{"compound": "intermetallic Ta₂WTi", "space_group": "No. 225", "method": "rSCAN", "density of states within about 0.2 eV of the Fermi energy [states/eV per atom]": 1.404}
{"compound": "Sc₂SbO₂", "space_group": "No. 139", "method": "GGA-PBEsol", "density of states within about 0.2 eV of the Fermi energy [states/eV per atom]": 0.117, "free-carrier plasma energy averaged over all directions [eV]": 5.092, "basal-plane Drude plasma energy ħω_p [eV]": 6.227, "c-axis Drude plasma frequency [eV]": 0.501, "direction-averaged ρλ [10⁻¹⁶ Ω m²]": 22.03, "ab-plane ρ × λ [10⁻¹⁶ Ω m²]": 14.73}
{"compound": "scandium iridium rhodium boride ScIr₂RhB₂", "space_group": "No. 65", "method": "MS0", "density of states within about 0.2 eV of the Fermi energy [states/eV per atom]": 0.326}
{"compound": "lutetium tantalum nitride LuTaN₂", "space_group": "No. 194", "method": "r2SCAN+SOC", "density of states within about 0.2 eV of the Fermi energy [states/eV per atom]": 0.013}
{"compound": "Al₄GaN₄As", "space_group": "No. 44", "method": "vdW-DF-cx", "density of states within about 0.2 eV of the Fermi energy [states/eV per atom]": 0.112}
{"compound": "intermetallic RhPt₂Zn", "space_group": "No. 123", "method": "HSE12s", "density of states within about 0.2 eV of the Fermi energy [states/eV per atom]": 0.592, "mean carrier speed at the Fermi energy [10⁵ m/s]": 5.261}
{"compound": "intermetallic LaScGa₂", "space_group": "No. 123", "system": "ε_[001] = +1%, uniaxial", "method": "r²SCAN", "density of states within about 0.2 eV of the Fermi energy [states/eV per atom]": 0.557, "mean carrier speed at the Fermi energy [10⁵ m/s]": 4.111, "energy relative to the unstrained structure [meV/atom]": 0.510, "axial stress under uniaxial loading (tensile positive) [GPa]": 0.872}
{"compound": "La3ZnIn2", "space_group": "P4/mmm", "system": "+1.5% biaxial strain in the (001) plane", "method": "LDA", "density of states within about 0.2 eV of the Fermi energy [states/eV per atom]": 0.862, "energy relative to the unstrained structure [meV/atom]": 1.717, "average in-plane stress (tensile positive) [GPa]": 0.708}
{"compound": "intermetallic LaNiZn", "space_group": "No. 129", "system": "using the LaNiAl cell parameters", "method": "HSE", "density of states within about 0.2 eV of the Fermi energy [states/eV per atom]": 0.920}
{"compound": "hafnium indium sulfide Hf₂InS", "space_group": "No. 160", "method": "HSE", "density of states within about 0.2 eV of the Fermi energy [states/eV per atom]": 0.451, "mean carrier speed at the Fermi energy [10⁵ m/s]": 3.773}
{"compound": "barium magnesium oxide Ba₃MgO", "space_group": "No. 221", "system": "under biaxial strain of +1% in the (001) plane", "method": "SCAN", "density of states within about 0.2 eV of the Fermi energy [states/eV per atom]": 0.895, "energy relative to the unstrained structure [meV/atom]": 0.103, "average in-plane stress (tensile positive) [GPa]": 0.159}
{"compound": "SrNiZnAl2", "space_group": "I4mm", "system": "on the lattice of SrPtZnAl2", "method": "optB88-vdW", "density of states within about 0.2 eV of the Fermi energy [states/eV per atom]": 0.633}
{"compound": "intermetallic ScCuPb", "space_group": "No. 216", "method": "r²SCAN", "density of states within about 0.2 eV of the Fermi energy [states/eV per atom]": 0.145}
{"compound": "Cd₃STe₂", "space_group": "No. 164", "system": "using the Ca₃STe₂ cell parameters", "method": "WC", "density of states within about 0.2 eV of the Fermi energy [states/eV per atom]": 0.429}
{"compound": "gallium carbide Ga₂C", "space_group": "No. 164", "system": "using the Al₂C cell parameters", "method": "r²SCAN", "density of states within about 0.2 eV of the Fermi energy [states/eV per atom]": 0.239, "mean carrier speed at the Fermi energy [10⁵ m/s]": 6.920, "free-carrier plasma energy averaged over all directions [eV]": 5.889, "basal-plane Drude plasma energy ħω_p [eV]": 6.045, "c-axis Drude plasma frequency [eV]": 5.562, "direction-averaged ρλ [10⁻¹⁶ Ω m²]": 13.10}
{"compound": "intermetallic LaCo₃Pd₂", "space_group": "No. 65", "system": "-3% axial strain along [010] at fixed cross-section", "method": "HISS", "density of states within about 0.2 eV of the Fermi energy [states/eV per atom]": 0.281, "spin polarization near the Fermi level [%]": -8.83, "largest on-site spin moment [μ_B]": 2.217, "energy relative to the unstrained structure [meV/atom]": 8.309, "axial stress under uniaxial loading (tensile positive) [GPa]": -5.158}
{"compound": "intermetallic WCu", "space_group": "No. 59", "method": "rSCAN", "density of states within about 0.2 eV of the Fermi energy [states/eV per atom]": 0.412, "mean carrier speed at the Fermi energy [10⁵ m/s]": 5.431}
{"compound": "B19 WIr", "system": "under biaxial strain of +1.5% in the (100) plane", "method": "HSE", "density of states within about 0.2 eV of the Fermi energy [states/eV per atom]": 0.501, "mean carrier speed at the Fermi energy [10⁵ m/s]": 6.180, "energy relative to the unstrained structure [meV/atom]": 14.20, "average in-plane stress (tensile positive) [GPa]": 9.611}
{"compound": "intermetallic BaIr₂Pd", "space_group": "No. 160", "method": "HISS", "density of states within about 0.2 eV of the Fermi energy [states/eV per atom]": 0.679, "mean carrier speed at the Fermi energy [10⁵ m/s]": 3.341}
{"compound": "intermetallic MoV", "space_group": "No. 221", "method": "vdW-DF2", "density of states within about 0.2 eV of the Fermi energy [states/eV per atom]": 0.761, "mean carrier speed at the Fermi energy [10⁵ m/s]": 6.178}
{"compound": "Sc₂SbSe", "space_group": "No. 166", "method": "mBEEF", "density of states within about 0.2 eV of the Fermi energy [states/eV per atom]": 0.469, "mean carrier speed at the Fermi energy [10⁵ m/s]": 5.106}
{"compound": "barium beryllium antimonide BaBe₂Sb₂", "space_group": "No. 139", "method": "SCAN", "density of states within about 0.2 eV of the Fermi energy [states/eV per atom]": 0.059}
{"compound": "intermetallic NiAu", "space_group": "No. 129", "method": "rMS-RPBEl", "density of states within about 0.2 eV of the Fermi energy [states/eV per atom]": 0.696, "mean carrier speed at the Fermi energy [10⁵ m/s]": 3.514, "spin polarization near the Fermi level [%]": -58.61, "largest on-site spin moment [μ_B]": 0.701}
{"compound": "lanthanum copper silicide LaCu₃Si", "space_group": "No. 99", "method": "LDA", "density of states within about 0.2 eV of the Fermi energy [states/eV per atom]": 0.598}